Computed values

Q: What does MACE-MPA-0 (machine-learned potential) give for In3Ga2P3Bi2 (R3m)?
A: The lowest optical phonon frequency at Γ (imaginary shown as negative) is 13.81 cm^-1.

Q: What does DFT (r2SCAN) give for HfTa (Fd-3m)?
A: The DOS within ~0.2 eV of EF is 1.540 states/eV per atom and the average vF is 4.042 10⁵ m/s.

Q: What does DFT-PBEsol give for MgTiPtIr (F-43m, No. 216) (remark: without LO-TO splitting)?
A: The ω_max(Γ) is 329 cm^-1.

Task: estimate the optPBE-vdW result for Ti3TaIn2 (P-3m1, No. 164).
Answer: DOS within ~0.2 eV of EF 0.784 states/eV per atom

Q: What does DFT-PBEsol give for Zn2MoO5 (C2) (at 6 GPa) (remark: without LO-TO splitting)?
A: The ω_max(Γ) is 834 cm^-1.

Task: estimate the DFT (LDA) result for Mg2LuAs2 (P-3m1, No. 164).
Answer: lowest optical phonon frequency at Γ (imaginary shown as negative) 127.1 cm^-1

Experiment gives unstrained ZrO2 (tetragonal, P42/nmc) a band gap of 5.8 eV.
Task: estimate the evGW0@PBEsol result for tetragonal zirconium(IV) oxide (-2% biaxial strain in the (100) plane).
Answer: computed band-gap energy 5.8 eV

Task: estimate the hybrid DFT (HSE06) result for Mn3Co (P63/mmc, No. 194) (remark: doubtful: a missing or small moment may come from starting with too little spin, or none).
Answer: volume 10 Å³ per atom